Computed values

| Formula | Space group | Functional | Incompressibility [GPa] |
|---|---|---|---|
| PdCoLa₂N | P4/mmm, No. 123 | DFT-r2SCAN | 102 |
| Zn₅TiHf₄ | P4/mmm, No. 123 | DFT-r2SCAN | 123 |
| Al₁₂Fe | Im-3, No. 204 | DFT-r2SCAN | 89 |
| FeCaSi | P4/nmm, No. 129 | DFT-r2SCAN | 63 |
| Gd3MnB7 | Cmcm | DFT-r2SCAN | 154 |
| RhFe₃ | P4/mmm, No. 123 | DFT-r2SCAN | 201 |
| colusite CrCu₁₃Ge₃S₁₆ | - | DFT-r2SCAN | 84 |
| FeMn₄Ta₅ | P4/mmm, No. 123 | DFT-r2SCAN | 246 |
| Al₂₄Pt₉Er₄ | P-1, No. 2 | DFT-r2SCAN | 137 |
| TiCsP₂O₇ | P2₁/c, No. 14 | r2SCAN+U | 58 |
| Al₃ZnCa₂ | Cm, No. 8 | DFT-r2SCAN | 54 |
| Ni₃Cs₂S₄ | P6₃/mmc, No. 194 | r2SCAN+rVV10 | 32 |
| CrSbP₂O₈ | P2₁/m, No. 11 | r2SCAN+U | 62 |
| C₁₂H₁₂CoN₄O₄ | C2/c, No. 15 | r2SCAN+rVV10 | 17 |
| Mg2IrIn | P63/mmc | DFT-r2SCAN | 96 |
| Tutton salt K₂Co(SeO₄)₂·6H₂O | - | r2SCAN+U | 27 |